PdTi4Te8 (P3m1) / r²SCAN / bulk modulus K: 37 GPa
Tl2SiO5 (Pnnm) / r²SCAN / net magnetic moment μ: 0.0 μB/atom